DFT results

PBE run on trigonal ordered Al0.5Ga0.5N (P3m1, trigonal) (remark: doubtful: it includes the strain energy of another functional's geometry) finished: energy of mixing from AlN and GaN in the P63mc structure = 9.955 meV/atom